Computed values

When LaAuSe₂ (space group C2/m, monoclinic) ((001) in-plane biaxial strain of -1%) is calculated with DFT-PBEsol (remark: without LO-TO splitting), the highest zone-center phonon frequency is 234 cm⁻¹. We ran SevenNet-l3i5 (machine-learned potential) on IrRhZnAl (space group F4̄3m, cubic) (remark: without LO-TO splitting) and found that its highest zone-center phonon frequency is 266 cm⁻¹. We ran MACE-MPA-0 (machine-learned potential) on Cd₂HgSe₃ (space group Cc, monoclinic) ((001) in-plane biaxial strain of -1.5%) (remark: without LO-TO splitting) and found that its highest zone-center phonon frequency is 168 cm⁻¹. When ordered SrMg₀.₅Zn₀.₅ (space group P4/mmm, tetragonal) is calculated with PBEsol+SOC (remark: without LO-TO splitting), the highest zone-center phonon frequency is 166 cm⁻¹. We ran DFT-PBEsol on LaPd₂Au (space group R3̄m, rhombohedral) (remark: without LO-TO splitting) and found that its highest zone-center phonon frequency is 171 cm⁻¹. We ran DFT-PBEsol on BaScGeF (space group P4/nmm, tetragonal) ((110) in-plane biaxial strain of +1%) (remark: without LO-TO splitting) and found that its highest zone-center phonon frequency is 252 cm⁻¹. We ran DFT-r2SCAN on Na₂AuPO₄ (space group I4̄2m, tetragonal) (remark: without LO-TO splitting) and found that its highest zone-center phonon frequency is 984 cm⁻¹. When SbNbO₄ (space group Cmc2₁, orthorhombic) is calculated with DFT-r2SCAN (remark: without LO-TO splitting), the highest zone-center phonon frequency is 887 cm⁻¹.